Crystal; Symmetry; Theory; Density ρ [g cm⁻³]; ΔE vs. competing phases [meV atom⁻¹]
PrNaS2; P4/mmm; r2SCAN+rVV10; 3.96; 80